Simulation summary

r²SCAN run on Zr₆ON (R32), neutral nitrogen vacancy, N-rich finished: formation energy = 4.1 eV
r²SCAN run on ScAsO₃ (R3m), neutral oxygen vacancy, O-rich finished: formation energy = 4.8 eV